First-principles data

When Mn2SnS4 [No. 65] is calculated with HSE06, the calculated smallest direct band-gap energy Eg,dir is 1.95 eV.
We ran r2SCAN+rVV10 on Tl2BO4F [No. 164] and found that its volumetric mass density is 6.18 g/cc and its cohesive energy Ec is 4.18 eV/atom.
We ran PBE on CeTi2Si2 [No. 139] and found that its net magnetization is 0.00 μB/atom.
When NaMg2InTe4 [No. 31] is calculated with r2SCAN+rVV10, the V/N is 35.5 Å3/atom.